DFT results

[HSE06] HfZr4In intermetallic (Cmmm, #65): calculated band gap = 0.00 eV
[HSE06] MgHg2STe2 (Cm, #8), at 1.5 GPa: calculated band gap = 0.92 eV
[PBEsol] BaLuAgS3 (Cmcm), +1% biaxial strain in the (001) plane: calculated band gap = 1.47 eV
[HSE06] Li6H2ClF3 (Cm, #8): calculated band gap = 5.41 eV
[HSE06] GaSc2N3 (Cmcm), -3% biaxial strain in the (100) plane: calculated band gap = 2.24 eV
[r2SCAN] Cs6TaNbPo8 (P-43m, #215): calculated band gap = 1.44 eV
[HSE06] Si3GeC2 (Cmc21, #36): calculated band gap = 1.86 eV
[GW (G₀W₀@r²SCAN)] LiBa4Bi3O12 (lithium barium bismuth oxide) (Im-3m, #229): calculated band gap = 2.13 eV
[HSE06] Y6ScAlN8 (yttrium scandium aluminum nitride) (P2/m, #10): calculated band gap = 1.15 eV
[PBEsol0] Li2CuBiS4 (lithium copper bismuth sulfide) (I-42m, #121): calculated band gap = 1.15 eV
[PBEsol] Na2Co2TeO6 (C2/m) (remark: doubtful: the gap is so narrow that the bands may be crossed or inverted): calculated band gap = 0.09 eV
[r2SCAN] ScIrRu2 intermetallic (P4/mmm, #123): calculated band gap = 0.00 eV
[PBEsol+DMFT] BaMgNi5P2 (P4/mmm), -0.5% uniaxial strain along [110]: calculated band gap = 0.00 eV
[HSE06] Sr3Ga2Cu2O5Se2 (I4/mmm, #139), -0.5% uniaxial strain along [100]: calculated band gap = 1.09 eV
[PBEsol] RbYIn2I6 (rubidium yttrium indium iodide) (R3, #146): calculated band gap = 2.10 eV
[HSE06] RuSb4 (C2221): calculated band gap = 0.79 eV